Calculated properties

crystal; symmetry; system; functional; result; observed
Zr₂SiN₄; #74; -; MACE-MPA-0 (machine-learned potential); "shear modulus (Hill average) 70.92 GPa; Young's modulus (Hill average) 188.3 GPa; Poisson's ratio (Hill average) 0.328; longitudinal speed of sound in a polycrystal 7.247 km/s; transverse speed of sound in a polycrystal 3.668 km/s; elastic Debye temperature 534.8 K"; -
chalcopyrite SnCdSb₂; -; -; PET-OMAD-S (machine-learned potential); "shear modulus (Hill average) 21.19 GPa; Young's modulus (Hill average) 54.91 GPa; elastic constant C11 64.23 GPa; elastic constant C12 36.06 GPa; elastic constant C13 35.23 GPa; elastic constant C33 61.72 GPa"; -
Zr₃Hf intermetallic; #221; -; PET-OMat-S (machine-learned potential); "shear modulus (Hill average) 32.02 GPa; Young's modulus (Hill average) 85.46 GPa; elastic constant C11 113.0 GPa; elastic constant C12 72.48 GPa; elastic constant C44 43.56 GPa; Poisson's ratio (Hill average) 0.334"; -
yttrium scandium nitride YSc₂N₃; #164; -; PET-OMat-S (machine-learned potential); "shear modulus (Hill average) 133.8 GPa; Young's modulus (Hill average) 320.8 GPa; elastic constant C11 355.8 GPa; elastic constant C12 92.82 GPa; elastic constant C13 80.77 GPa; elastic constant C33 373.5 GPa"; -
rock-salt BaS; #225; -; DFT (PBE); "shear modulus (Hill average) 24.46 GPa; Young's modulus (Hill average) 61.40 GPa; elastic constant C11 90.00 GPa; elastic constant C12 17.73 GPa; elastic constant C44 18.74 GPa"; -
cadmium vanadium nitride CdVN₂; #166; -; MACE-MPA-0 (machine-learned potential); "shear modulus (Hill average) 45.54 GPa; Young's modulus (Hill average) 125.7 GPa; elastic constant C11 262.2 GPa; elastic constant C12 113.7 GPa; elastic constant C13 137.0 GPa; elastic constant C33 266.2 GPa"; -
Al₂GaAs₂Sb; #156; -; PET-OMAD-S (machine-learned potential); "shear modulus (Hill average) 32.17 GPa; Young's modulus (Hill average) 81.63 GPa; elastic constant C11 105.2 GPa; elastic constant C12 36.52 GPa; elastic constant C13 31.32 GPa; elastic constant C33 120.9 GPa"; -
barium titanium oxide BaTiO₃; #221; on the lattice of BaTaO3; DFT (PBE); "shear modulus (Hill average) 85.54 GPa; Young's modulus (Hill average) 206.2 GPa; elastic constant C11 199.4 GPa; elastic constant C12 75.26 GPa; elastic constant C44 106.0 GPa"; "unstrained BaTiO3 (P4mm): shear modulus 37 GPa (298 K); unstrained BaTiO3 (cubic, Pm-3m): Young's modulus 120 GPa (ceramic, above Tc), C11 214 GPa, C12 140 GPa, C44 108 GPa (single crystal, paraelectric phase)"